DFT results

Within SCAN+rVV10, a neutral N vacancy in OsCd2C6N6 (P-31m) (30-atom cell) is found to have a total spin magnetic moment of the cell of 1.001 μB and a largest on-site spin moment of 0.252 μB. Within r2SCAN+D4+SOC, an ultrathin sheet of indium monotelluride (R-3m) (1 layer thick) is found to have an E_vac − E_CBM of 3.78 eV. ZrSSe (P2/m) was studied in PET-OMat-S+D3(BJ) (machine-learned potential), where its cell volume per atom equals 23.2 A^3/atom. Within r²SCAN, a (010) slab of potassium hexafluoroarsenate (C2/m) (film thickness 11.5 Å) is found to have a computed lowest direct bandgap of 6.656 eV. Within r2SCAN+D4, a (11-20) slab of AuCuGa2O4 (P-6m2) (film thickness 4.5 Å) is found to have an ionization potential of 4.86 eV. Within SevenNet-0 (machine-learned potential), SrCu2Sn2 (P-1) is found to have a cell volume per atom of 22.7 A^3/atom. Pb substituting for Ga (14-fold site) in YRuGa3 (Pm-3m) (1 in 18) was studied in r2SCAN+rVV10, where its DOS near EF (about ±0.4 eV) equals 0.368 states/eV per atom. Within LDA, a neutral Sn vacancy (VSn) (site 7 of 7) in Sn7Ge9 (P3m1) (48-atom simulation cell) is found to have a computed highest occupied to lowest unoccupied eigenvalue gap of 0.000 eV.